Calculated properties

Within PW6B95-D3(BJ)//ωB97X-D3(BJ), the gas-phase addition MoOCl4 + HI → Mo(OH)Cl4I (remark: not checked against measurements) is found to have an enthalpy of the singlet transition state relative to the separated reactants at 298 K of 99.2 kJ mol⁻¹.

Within r2SCAN-D4//PBE0-D3(BJ), the gas-phase reaction W(NMe2)6 + H2O → W(NMe2)5(OH) + HNMe2 (remark: not checked against measurements; the barrier from the reactants' complex may be much higher) is found to have a Δ‡H (one step, 298 K, from separated reactants) of 179.9 kJ mol⁻¹.

Within ωB97M(2)//PBE0-D3(BJ), the gas-phase reaction SiHMe(OEt)2 + HF → SiHF(OEt)2 + CH4 (remark: not checked against measurements; the barrier from the reactants' complex may be much higher) is found to have a Δ‡H (one step, 298 K, from separated reactants) of 134.0 kJ mol⁻¹.

Within PBE0-D3(BJ), the gas-phase reaction BiH2(NEtMe) → BiH + HNEtMe (remark: not checked against measurements; the products need a change of spin) is found to have a one-step activation enthalpy at 298 K of 126.3 kJ mol⁻¹ and a one-step entropy change on activation at 298 K and 1 bar of -3 J/(mol K).

Within PW6B95-D3(BJ)//ωB97X-D3(BJ), the gas-phase ligand exchange SiCl4 + AlI3 → SiCl3I + AlClI2 (remark: not checked against measurements) is found to have an enthalpy of the singlet transition state relative to the separated reactants at 298 K of 61.4 kJ mol⁻¹.

Within ωB97M-V//ωB97X-D3(BJ), the gas-phase oxidative addition Pt(CH3)2(CO)2 + HCl → PtH(CH3)2Cl(CO)2 (remark: this method missed its lab check on activation energies) is found to have an enthalpy of the singlet transition state relative to the separated reactants at 298 K of 168.1 kJ mol⁻¹.

Within ωB97M(2)//ωB97M-V, the gas-phase reaction MoOCl4 + NH3 → MoOCl3(NH2) + HCl (remark: not checked against measurements; the barrier from the reactants' complex may be much higher) is found to have a Δ‡H (one step, 298 K, from separated reactants) of 62.6 kJ mol⁻¹.

Within ωB97M-V//PBE0-D3(BJ), the gas-phase reaction Hf(NEt2)(OMe)3 → Hf(NHEt)(OMe)3 + C2H4 (remark: not checked against measurements) is found to have a one-step activation enthalpy at 298 K of 274.6 kJ mol⁻¹, a Gibbs activation energy of the one-step reaction at 298 K and 1 bar of 276 kJ mol⁻¹, a Gibbs activation energy of the one-step reaction at 500 K and 1 bar of 276 kJ mol⁻¹ and a Gibbs activation energy of the one-step reaction at 700 K and 1 bar of 276 kJ mol⁻¹.

Within CCSD(T)//PBE0-D3(BJ), the gas-phase reaction InH2(iBu) → InH3 + Me2C=CH2 (remark: not checked against measurements) is found to have a one-step activation enthalpy at 298 K of 127.1 kJ mol⁻¹.

the gas-phase reaction Se(OMe)2 → SeH(OMe) + HCHO was studied in ωB97M(2)//PBE0-D3(BJ) (remark: not checked against measurements), where its one-step activation enthalpy at 298 K equals 199.7 kJ mol⁻¹.

Within r2SCAN-D4//ωB97X-D3(BJ), the gas-phase silylation TiCpCl3 + Si2H6 → Ti(SiH3)CpCl2 + SiH3Cl (remark: not checked against measurements) is found to have an enthalpy of the singlet transition state relative to the separated reactants at 298 K of 193.3 kJ mol⁻¹.

the homogeneous gas-phase silylation step Ta(CH3)3Cl2 + SiH4 → Ta(SiH3)(CH3)2Cl2 + CH4 was studied in ωB97M-V//ωB97X-D3(BJ) (remark: not checked against measurements), where its enthalpy of the singlet transition state relative to the separated reactants at 298 K equals 122.1 kJ mol⁻¹.

the gas-phase protolysis CrO2Cl2 + HCOOH → CrO2(HCOO)Cl + HCl was studied in PBE0-D3(BJ)//ωB97X-D3(BJ) (remark: the same calculation in ωB97M-V missed its lab check on activation energies), where its enthalpy of the singlet transition state relative to the separated reactants at 298 K equals 54.2 kJ mol⁻¹.

Within ωB97M-V//ωB97X-D3(BJ), Hf(N(CH3)2)4 + SiH4 → Hf(N(CH3)2)3(SiH3) + HN(CH3)2 (silylation, gas phase) (remark: not checked against measurements) is found to have an enthalpy of the singlet transition state relative to the separated reactants at 298 K of 110.2 kJ mol⁻¹.

Within ωB97M-V//ωB97X-D3(BJ), the gas-phase reaction Hf(N(CH3)2)3Cp + SiH3NHSiH3 → Hf(N(SiH3)2)(N(CH3)2)3 + CpH (second reactant: a molecular model of an imide bridge; surface modeled: silicon nitride) (remark: not checked against measurements) is found to have an enthalpy of the singlet transition state relative to the separated reactants at 298 K of 100.1 kJ mol⁻¹.

Within ωB97M-V//PBE0-D3(BJ), the gas-phase reaction SiEtF3 → SiHF3 + C2H4 (remark: not checked against measurements) is found to have a one-step activation enthalpy at 298 K of 355.7 kJ mol⁻¹, a Gibbs activation energy of the one-step reaction at 298 K and 1 bar of 359 kJ mol⁻¹, a Gibbs activation energy of the one-step reaction at 500 K and 1 bar of 362 kJ mol⁻¹ and a Gibbs activation energy of the one-step reaction at 700 K and 1 bar of 364 kJ mol⁻¹.

Within PBE0-D3(BJ)//ωB97X-D3(BJ), the bimolecular oxidative-addition reaction between Mo(C6H6)(CO)2(g) and NH3(g) producing MoH(C6H6)(NH2)(CO)2(g) (remark: the same calculation in ωB97M-V missed its lab check on activation energies) is found to have an enthalpy of the singlet transition state relative to the separated reactants at 298 K of 29.1 kJ mol⁻¹.

the gas-phase reaction SiEt4 + H2S → SiEt3(SH) + C2H6 was studied in CCSD(T)//PBE0-D3(BJ) (remark: not checked against measurements; the barrier from the reactants' complex may be much higher), where its Δ‡H (one step, 298 K, from separated reactants) equals 212.4 kJ mol⁻¹.

the gas-phase silylation Ti(N(CH3)2)3Cp + SiH4 → Ti(N(CH3)2)3(SiH3) + CpH was studied in ωB97M-V//ωB97X-D3(BJ) (remark: not checked against measurements), where its enthalpy of the singlet transition state relative to the separated reactants at 298 K equals 243.5 kJ mol⁻¹.

Within r2SCAN-D4//ωB97X-D3(BJ), the homogeneous gas reaction in which Rh(CH2CHCH2)3 and SiH2I2 swap ligands to yield Rh(CH2CHCH2)2I and SiH2ICH2CHCH2 (remark: not checked against measurements) is found to have an enthalpy of the singlet transition state relative to the separated reactants at 298 K of 31.1 kJ mol⁻¹.

Within CCSD(T)//PBE0-D3(BJ), the gas-phase reaction Pt(MeCp)Me3 + HF → Pt(MeCp)Me2F + CH4 (remark: not checked against measurements; the barrier from the reactants' complex may be much higher) is found to have a Δ‡H (one step, 298 K, from separated reactants) of 158.6 kJ mol⁻¹.

the gas-phase reaction BiH3 → BiH + H2 was studied in CCSD(T)//PBE0-D3(BJ) (remark: not checked against measurements; the products need a change of spin), where its one-step activation enthalpy at 298 K equals 107.3 kJ mol⁻¹.

Within CCSD(T)//PBE0-D3(BJ), the gas-phase reaction SiCl3(NMe2) → SiHCl3 + MeN=CH2 (remark: not checked against measurements) is found to have a one-step activation enthalpy at 298 K of 322.8 kJ mol⁻¹.

Within PBE0-D3(BJ)//ωB97X-D3(BJ), the gas-phase protolysis MoOCl4 + (CH3)2NNH2 → MoO(CH3N(CH3)NH)Cl3 + HCl (remark: the same calculation in ωB97M-V missed its lab check on activation energies) is found to have an enthalpy of the singlet transition state relative to the separated reactants at 298 K of -51.1 kJ mol⁻¹.